Computed values

LaYP2 in P4/mmm, No. 123, neutral vacant lanthanum site, vs. pure elements, 32 atoms/cell / LDA (remark: doubtful: it includes the strain energy of another functional's geometry) / formation energy 7.37 eV
TiV2 in Fd-3m, No. 227, niobium on the titanium site, 1 out of 8 / SCAN / density of states within about 0.4 eV of the Fermi level 2.011 states/eV per atom
ThSe, (110) slab, t ≈ 10 Å, outermost Th atoms replaced with Hf / PBEsol / density of states within about 0.2 eV of the Fermi level 0.822 states/eV per atom
TiFe4Au in F-43m, No. 216 / PBEsol+DMFT / largest lasting moment of a d shell in the paramagnet 1.530 μB / largest instantaneous moment of a d shell 2.250 μB
Y5PtZn4(101) surface in P4/mmm, No. 123, film thickness 3.5 Å / HSEsol / calculated band gap 0.00 eV
CsCuSe in Cmcm, No. 63 / HISS+SOC / calculated band gap 3.04 eV
Hg3ZrSe2Br6(001) surface in P21/c, No. 14, film thickness 20.3 Å / HSEsol / calculated band gap 2.26 eV
CdZnS2 in Cm, No. 8, neutral vacant cadmium site (site 2 of 2), 32-site supercell / HSE06 / calculated widest gap near the Fermi level 2.212 eV / calculated gap between filled and empty levels 0.000 eV
ScPdAu4 in C2/m, No. 12 / HSE06 / density of states within about 0.2 eV of the Fermi level 0.344 states/eV per atom
IrCoGe4 in P4/mmm, (101) surface, 6.6 Å film / r2SCAN / calculated band gap 0.00 eV
Ta2W2VC5 in I4/mmm / BEEF-vdW / density of states within about 0.4 eV of the Fermi level 0.489 states/eV per atom
Pb2SnS2Se in P1, No. 1, phosphorus on the selenium site (next to 3 Pb and 3 Sn), 1 out of 6 / PBEsol / substitution energy 1.21 eV
Ti5W in Cmmm, No. 65 / HISS / calculated band gap 0.00 eV
Rh2CuAl(110) surface in Fm-3m, No. 225, film thickness 10.4 Å / r2SCAN / surface energy 2.09 J/m²
Sr2NbN3 in C2/c, Hf substituting for Nb, 1 in 4 / r2SCAN / substitution energy 1.27 eV
Al4PAs3 in P3m1, No. 156 / LDA (remark: doubtful: it includes the strain energy of another functional's geometry) / formation energy -0.51 eV per atom
CrMnRuAs in F-43m / PBEsol+DMFT / largest lasting moment of a d shell in the paramagnet 3.445 μB / largest instantaneous moment of a d shell 3.624 μB
Mo3Cr4 in I4/mmm, No. 139 / LDA / density of states within about 0.2 eV of the Fermi level 0.779 states/eV per atom
Hf2TiTaN in P4/mmm, No. 123, neutral vacant tantalum site, vs. pure elements, 40 atoms/cell / HSE06 (remark: doubtful: it includes the strain energy of another functional's geometry) / formation energy 1.85 eV
Ba2MgAg7 in P-4m2, neutral Mg-on-Ba antisite, 30-atom cell, from the pure elements / PBEsol / formation energy 1.47 eV
Ir4Cu in I4/m, (101) surface, 6.4 Å film / MACE-MPA-0 (machine-learned potential) / surface energy 2.66 J/m²
BaRuO4F in C2/m, No. 12 / AK13 / largest spin moment on one atom 0.540 μB
Fe4CoSi, (101) slab, film thickness ~11 Å, plane indexed on the ordered lattice, Os replacing the outermost Fe atoms / HSE06 / magnetic moment 1.76 μB per atom
LiNbO3-type ZnSnO3, rhenium on the zinc site, 1 out of 8 / r2SCAN-L / net spin moment of the cell 3 μB